Calculated properties

According to hybrid DFT (HSE06), Cl on C's site next to P on Si's site in 4H-SiC in P63mc (4H polytype, charge -1, spin 1/2, on the hexagonal site of C and the quasi-cubic site of Si, about C1 symmetry, nucleus: C with 4 Si at 1.84 to 1.89 Å, 1.84 Å from the atom with the most spin) (remark: rough, as it's sensitive to the k-mesh) has an A(¹³C) principal value (smallest in magnitude) of 19.2 MHz, a middle principal component of the carbon-13 HFC tensor (ordered by magnitude) of 19.4 MHz, a principal ¹³C hyperfine coupling constant of largest magnitude of 27.7 MHz and a core-polarization contribution to the ¹³C isotropic hyperfine coupling constant of -1.46 MHz. According to r2SCAN+rVV10, a single Co adatom on Pt(111) with a quarter monolayer of I (remark: this method missed its lab check on metal adatoms; the adatom is metastable, as it's lower once it enters or rearranges the surface; the slab's magnetism may be an artefact; the added element's arrangement is assumed) has an energy change on adsorbing an isolated atom on the surface (negative if bound) of -4.610 eV. At the hybrid DFT (HSE06) level, HfSiO₄/Si(001) interface with a nearby oxygen vacancy (1.2 Angstrom into the amorphous HfSiO₄ layer from interface 2, the lower Si(001) surface facing HfSiO₄, site bonded to 1 Hf + 1 Si) (remark: one site in one model; this method missed its lab check) shows a 29Si isotropic hyperfine interaction at the main spin-bearing atom, charge state +1 of -251.4 MHz. According to PBEsol on HSE06 geometries, a Nb_{Mg} center in rock-salt magnesia (charge +1, spin 1, about D4h symmetry, nucleus: O with 6 Mg at 2.07 to 2.11 Å, 4.71 Å from the atom with the most spin, mean of 8 alike) has an isotropic hyperfine parameter a for ¹⁷O of -0.49 MHz, an A_dip(¹⁷O) (A∥ = A_iso + 2A_dip) of -0.15 MHz, an eQV_zz/h at the ¹⁷O nucleus of 0.12 MHz and a local spin population from Voronoi analysis of 0.001 electrons. According to DD-r2SCAN + one-dimensional multiphonon theory with HSE06 coupling, a Fe_{Al} center in wurtzite aluminum nitride in #186 (spin state with total moment 4 μB for defect charge +1 and 5 μB for defect charge 0) (remark: from an extrapolated curve; near or past the s-wave limit, so it only shows fast capture; such values missed their lab check badly, and real capture can be far faster) has a direct multiphonon hole capture cross-section at room temperature, charge state 0 of 3.5e-14 cm². According to HSE06 (relaxed in HSE06) + transition-state theory with r2SCAN prefactors, H_i in a-SnO₂ (model 2 (156 atoms/cell)) (remark: a learned potential made the glass; the activation energy is too high, to judge by measurements on In-Ga-Zn oxides) has an activation energy Ea for diffusion of the defect with charge +1 between 100 and 400 °C of 1.60 eV and a common logarithm of the pre-exponential diffusion constant D₀ in cm² s⁻¹, charge state +1, 100 to 400 °C of -0.7. According to RPBE on r2SCAN geometries, Ca on Al's site in OsAl in Pm-3m (rich limits set by the pure elements or spontaneous vacancies, ignoring other compounds) (remark: not checked against measurements) has a defect formation energy of dissolved Ca, Os-rich chemical potentials, bulk Ca reference of 3.00 eV and a defect formation energy of dissolved Ca, Al-rich chemical potentials, bulk Ca reference of 3.73 eV. At the DD-PBE0 on HSE06 geometries level, the (Zr_{Ga}–Oᵢ) defect complex in monoclinic gallium(III) oxide (charge 0, spin 1/2, on the Ga site with 6 O at a mean 2.00 Å, about C1 symmetry, nucleus: Zr with 7 O at 2.05 to 2.24 Å, part of the defect, 2.08 Å from the atom with the most spin) (remark: this charge is never the stable one; the isotropic part lacks core polarization) shows a Zr-91 spin-dipolar hyperfine constant A_dip (A∥ = A_iso + 2A_dip) of -0.70 MHz.